r²SCAN run on melt-quenched amorphous Ta-Zr-Bi-Ga-O (cation ratio Ta:Zr:Bi:Ga = 43:27:24:6) (remark: a learned potential made the glass) finished: static relative permittivity = 23.115
r²SCAN run on melt-quenched amorphous Se-Te-As (31 at.% Te and 16 at.% As, balance Se) finished: static relative permittivity = 14.297
r²SCAN run on melt-quenched amorphous Si-H-N-O (10 at.% H, 7 at.% N and 7 at.% O, balance Si, ρ = 2.179 g/cm³) (remark: a learned potential made the glass) finished: static relative permittivity = 13.220
r²SCAN run on melt-quenched amorphous Bi-Ga-Te-O (cation ratio Bi:Ga:Te = 25:15:60) (remark: a learned potential made the glass) finished: static relative permittivity = 20.279
r²SCAN run on melt-quenched amorphous Bi-Nb-O (cation ratio Bi:Nb = 61:39) (remark: a learned potential made the glass) finished: static relative permittivity = 27.810
r²SCAN run on melt-quenched amorphous Te-Se-As (12 at.% Se and 10 at.% As, balance Te) finished: static relative permittivity = 29.674
r²SCAN run on amorphous As13Se87 (remark: a learned potential made the glass) finished: static relative permittivity = 10.485
r²SCAN run on melt-quenched amorphous Se-Ga (16 at.% Ga, balance Se) finished: static relative permittivity = 11.225
r²SCAN run on melt-quenched amorphous Te-Se-Ge (14 at.% Se and 5 at.% Ge, balance Te) finished: static relative permittivity = 27.714
r²SCAN run on melt-quenched amorphous Te-Se-Ge (29 at.% Se and 5 at.% Ge, balance Te) finished: static relative permittivity = 21.680
r²SCAN run on melt-quenched amorphous Te-In-Sb (10 at.% In and 8 at.% Sb, balance Te) finished: static relative permittivity = 33.786
r²SCAN run on melt-quenched amorphous Se-Te-Ge (37 at.% Te and 6 at.% Ge, balance Se) finished: static relative permittivity = 16.021